Computed values

[vdW-DF-cx] cubic GeF4 [I-43m], 2 GPa: lowest Γ-point phonon frequency excluding acoustic modes (imaginary reported as negative) = 150.9 cm⁻¹